Simulation summary

compound	case	method	remark	reaction energy with each species adsorbed separately [eV]
surface reaction NH3(ads) + O(ads) → NH2(ads) + OH(ads) on Mo(110) bearing 8.0 preadsorbed O per nm²	1.12 nm² cell	RPBE//rev-vdW-DF2	not checked against measurements	0.48
CH3C(O)CHC(CH2)O(ads) → CH2C(O)CHC(CH2)O(ads) + H(ads) on the Ru(10-11) surface	-	r2SCAN+rVV10//rev-vdW-DF2	not checked against measurements	-0.65